DFT results

Task: estimate the harmonic transition-state theory on rev-vdW-DF2 result for the dissociation step *HCOOH → *HCO + *OH on O/Mo(110) with 10.7 O atoms per nm² already on the surface (1.12 nm² cell) (remark: this method missed its lab check on clean surfaces' barriers; the layer has a lower arrangement that the search missed; the barrier may be far too high, as the path may not begin at the reactant's lowest pose; counts from the reactant's rearranged layer; the top may be too high, as its layer is in a higher form than the reactant's; any barrier to entering the layer is left out).
Answer: log10(sr) at 300 °C, with sr the reactive sticking coefficient without blocking by the layer -2.4

Task: estimate the harmonic transition-state theory on r²SCAN+rVV10//rev-vdW-DF2 result for the reaction NH3* → NH2* + H* on Ru(0001) precovered with 1.3 dmpd per nm² (1.59 nm² cell, dmpd: 2,4-dimethylpentadienyl) (remark: the same calculation in rev-vdW-DF2 missed its lab check on clean surfaces' barriers; any barrier to entering the layer is left out).
Answer: log10(sr) at 300 °C, with sr the reactive sticking coefficient without blocking by the layer -2.8